First-principles data

r²SCAN-D4//ωB97X-D3(BJ) gives gaseous Mo(acac)⁻ (quintet, anion of: (acetylacetonato)molybdenum) (remark: a ground state's spin is unsure) an electronic energy of the septet relative to the quintet of 0.14 eV.

LAK on r²SCAN geometries predicts that a Zn atom (bonded to 4 O; 2.59 Å from the defect) at interstitial H (charge +1; as a hydroxyl; nearest metals In at 2.5 Å, Zn at 2.6 Å, Zn at 2.8 Å, Ga at 2.9 Å and Zn at 3.2 Å) in low-density amorphous InGaZnO4 (5.53 g/cm³) (remark: such values missed their lab check; a learned potential made the glass) has a quadrupole coupling C_Q of ⁶⁷Zn of 25.9 MHz.

DFT (PBEsol) predicts that Mg-doped rutile TiO2 with 1 Mg replacing Ti and 1 O vacancy per 8 formula units ((101) film strained to lattice-match RuO2, minimum-energy configuration among those sampled, P1 space group) (remark: not checked against measurements; for one orientation of the dopants) has a lowest zone-center optical phonon (23-atom cell, no LO-TO splitting) of 60 cm-1 and a highest zone-center optical phonon (23-atom cell, no LO-TO splitting) of 850 cm-1.

RPBE//r²SCAN+rVV10 predicts that the etch step (*O)3SiF + NH3(g) → (*O)2SiF(NH2) + *OH (NH3 breaking the Si-O back bond) on α-cristobalite SiO2(101) with 4.9 single silanols per nm² (1.63 nm² cell) (remark: r2SCAN+rVV10 missed its lab check on barriers; a higher saddle may lie on the way) has an activation barrier (from the adsorbed state) of 1.92 eV, a transition-state energy (relative to the separated reactants) of 1.45 eV and a reverse barrier of 0.73 eV.

RPBE at r²SCAN's lattice predicts that interstitial H in zinc-blende GaAs in F-43m (charge -1, C3v symmetry, local vibrational mode: the 2nd highest of 2, a bend or wag of H across its bond to Ga, 2-fold degenerate) has a harmonic wavenumber (64-site cell, one k-point) of 736 cm-1.

PBEsol ΔSCF on r²SCAN+rVV10 geometries gives an O atom (in C6H5CoO; bonded to C, and to 2 W of the surface) of reacted CoCp(CO)2 (split into C6H5CoO (on W) and CO (on W)) on adsorbate-free W(110) (0.88 nm⁻² coverage) (remark: not checked against measurements; other products may be lower) a core-level O 1s binding-energy shift (relative to O bonded to C in gaseous CoCp(CO)2, after adding the adsorbate-free surface's work function) of -2.72 eV.

rev-vdW-DF2 predicts that the band of the wag of CH2 bonded to C and S (mixed with the rock of CH3 bonded to C; one mode per cell) at the reacting site after the step EtSH → SEt* + H* (EtSH dissociates at a bond to H) on adsorbate-free Mo(110) (supercell cross-section 1.1 nm²) (remark: not checked against measurements; the product may have lower forms) has an infrared intensity (per cell, field normal to the surface) of 8.4 km/mol.

PBE0-D4//rev-vdW-DF2 predicts that solid Ba(C5Me5)2(thf)2 (molecular crystal, space group C2/c, 4 formula units per primitive cell) (remark: the same calculation in rev-vdW-DF2 missed its lab check on differences between like compounds) has a static sublimation energy (no vibrations) of 159.6 kJ/mol, a sublimation enthalpy at 298 K (estimated as the static energy minus 2RT) of 154.6 kJ/mol and a D4 dispersion part of the static sublimation energy of 158.0 kJ/mol.

transition-state theory on optB88-vdW//r²SCAN+rVV10 gives the reaction TiCl4 → TiCl3* + Cl* at a full inhibitor layer of acetylacetone (enol) (bound by Hacac → C5H7O2* + ½ H2; 2.5 per nm²), less one molecule per cell, on clean ruthenium (0001) surface (in-plane cell area 1.57 nm², pressure of the gas 10 Pa) (remark: not checked against measurements; from a constrained structure, not a true saddle; other bonds change too; with estimated vibrations) a log10 of the net rate per site in s⁻¹, ignoring competing reactions (150 °C) of 4.3, a log10 of the net rate per site in s⁻¹, ignoring competing reactions (250 °C) of 3.9 and a log10 of the net rate per site in s⁻¹, ignoring competing reactions (350 °C) of 1.5.

DFT (r2SCAN) predicts that Al-doped Σ3 (111)[1-10] symmetric tilt grain boundary of fcc Ir (0.77 nm² per solute atom) (remark: only its sign was checked against measurements) has a Rice-Wang change in the work of separation per solute atom (negative if embrittling) (solute left where the cleavage finds it) of -0.18 eV and a change in the work of separation per area (solute left where the cleavage finds it) of -0.04 J/m².

DFT (PBEsol) gives the P21/c monoclinic phase of ZrO2 with Ni dopants at 6.25% of cation sites and charge-neutralizing O vacancies at 3.12% of sites (fully relaxed, single Zr30Ni2O62 SQS) (remark: not checked against measurements) an energy relative to the polar Pca21 phase of -56.3 meV per formula unit.

HSE06 + Boltzmann transport with a constant mean free path predicts that Nb5Te4 in I4/m, tetragonal (after r2SCAN structural relaxation) (remark: not checked against measurements) has a transverse orbital magnetoresistance Δρ/ρ (averaged over three axes, with field times mean free path at 100 T nm) of 1.5 %, a transverse orbital magnetoresistance Δρ/ρ (averaged over three axes, with field times mean free path at 1000 T nm) of 53 %, a longitudinal orbital magnetoresistance Δρ/ρ (averaged over three axes, with field times mean free path at 100 T nm) of 0.90 % and a longitudinal orbital magnetoresistance Δρ/ρ (averaged over three axes, with field times mean free path at 1000 T nm) of 21 %.

r²SCAN+rVV10 gives a w-AlN(0001) capacitor (Cu(111) electrodes, shorted, V = 0) (8 cation layers thick, fcc Cu strained to match the film, abrupt interfaces, single domain, layers numbered along the polarization direction) (remark: not checked against measurements) a density of states at the Fermi level in cation plane 7 of 0.0050 per eV per cation and a density of states at the Fermi level in cation plane 8 of 0.018 per eV per cation.

ωB97M-V//r²SCAN+rVV10 gives AsH3 adsorbed on bare Si(100), with buckled dimers (p(2×2)) (coverage 0.85 per nm², intact) (remark: the same calculation in r2SCAN+rVV10 missed its lab check; at best metastable, as a reacted form is lower in r2SCAN+rVV10) an adsorption energy (negative if bound) of -1.03 eV.

r²SCAN+rVV10//rev-vdW-DF2 predicts that the splitting of Co(CO)3* into Co(CO)2* and CO* on the CoSi2(111) surface with silicon as the outermost layer (remark: the same calculation in rev-vdW-DF2 missed its lab check; no saddle, as the path falls straight to the products) has an energy of the proposed path's top above the adsorbed reactant of 0.02 eV.

ωB97M-V without VV10//ωB97X-D3(BJ) gives gaseous HfH4 (name: hafnium tetrahydride) a dipole moment of 0.00 D.

DFT (r2SCAN) gives an O atom (of a hydroxyl; neighbours Zn at 1.94 Å (which has 4 O), Zn at 2.07 Å (4 O), In at 2.38 Å (6 O); H at 0.973 Å; 0.97 Å from the defect) at interstitial H (charge -1; as a hydroxyl; nearest metals In at 2.4 Å, Zn at 2.5 Å, Zn at 2.6 Å, Zn at 2.8 Å and Zn at 2.9 Å) in amorphous oxide of In and Zn in the atomic ratio 1:3 (remark: such values missed their lab check; a learned potential made the glass; it may ionize in a larger cell; metals trap two of the electrons, and in HSE06 such forms are almost never as stable as charge +1; includes a lasting rearrangement of the glass) a quadrupole coupling C_Q of ¹⁷O of -5.99 MHz and a field-gradient asymmetry η of 0.44.

scalar-relativistic CCSD(T) gives a neutral Ni atom interacting with a neutral Au atom in vacuum (lowest-energy state found, with respect to the isolated atoms) (remark: not checked against measurements) an interaction energy (1.5 Å apart) of 15.89 eV, an interaction energy (1.6 Å apart) of 9.161 eV, an interaction energy (1.8 Å apart) of 1.926 eV, an interaction energy (2 Å apart) of -0.974 eV and an interaction energy (2.2 Å apart) of -1.955 eV.

DFT (PBEsol) predicts that magnesium- and titanium-codoped wurtzite GaN, with 8.33% and 8.33% of cation sites occupied, respectively ((0001) film, ε_xx = ε_yy = 0%, single SQS cell (Ga40Mg4Ti4N48), single ferroelectric domain) (remark: not checked against measurements) has a piezoelectric constant e33 of 0.97 C/m², a piezoelectric constant e31 of -0.43 C/m², a piezoelectric constant e15 of -0.26 C/m² and a piezoelectric constant e31,f of a clamped film of -0.73 C/m².

r²SCAN+rVV10 gives one triplet O2 molecule in hydrogenated amorphous silicon, with 10% H (modelled as H12Si108) (at one cell's lowest site, centred 2.39 Å from the nearest atom of the undisturbed glass, closest contact O to H 2.43 Å, at rest) (remark: a learned potential made the glass; the search can miss sites where the gas takes an electron or reacts; for the intact gas, which may also react with the glass) a harmonic wavenumber of the guest with the glass held still (highest mode) of 1450 cm-1, a harmonic wavenumber of the guest with the glass held still (2nd highest mode) of 130 cm-1, a harmonic wavenumber of the guest with the glass held still (3rd highest mode) of 120 cm-1, a harmonic wavenumber of the guest with the glass held still (4th highest mode) of 90 cm-1, a harmonic wavenumber of the guest with the glass held still (5th highest mode) of 70 cm-1 and a harmonic wavenumber of the guest with the glass held still (6th highest mode) of 50 cm-1.

r²SCAN with semicore states gives a Ga atom (bonded to 5 O at 1.86 to 2.11 Å) in a-InGaZnO (In:Ga:Zn = 2:2:1) (defect-free quenched configuration #3) (remark: such values missed their lab check; a learned potential made the glass) a quadrupole coupling C_Q of ⁷¹Ga of 20.3 MHz.

hybrid DFT (HSE06) gives interstitial Al in zinc-blende GeSi in F-43m (remark: a lower state may be missing; a further charge may be stable; this method missed its lab check) a lowest stable charge of 0.00 e.

r²SCAN+rVV10 gives anatase TiO2 ((001) film clamped to the lattice of SrRuO3, space group P41212) (remark: not checked against measurements) a calculated band gap of 2.53 eV.

r²SCAN ΔSCF on r²SCAN+rVV10 geometries predicts that a Hf atom (in C9H24HfN3; bonded to 3 N, and to 2 O of the surface) of the adsorbed product of the step O-H* + Hf(NEtMe)4 → O-Hf(NEtMe)3* + HNEtMe on hydroxylated monoclinic HfO2 (-111) facet with 2.3 terminal OH and 2.3 μ-OH groups per nm² (0.76 nm⁻² coverage) (remark: not checked against measurements; the product may have lower forms; less sure for a transition metal in a compound) has a core-level Hf 4f7/2 binding-energy shift (relative to Hf bonded to 4 N in gaseous Hf(NEtMe)4) of 0.49 eV, an initial-state part of the Hf 4f7/2 shift (relative to Hf bonded to 4 N in gaseous Hf(NEtMe)4) of 1.34 eV and a final-state (screening) part of the Hf 4f7/2 shift (relative to Hf bonded to 4 N in gaseous Hf(NEtMe)4) of -0.85 eV.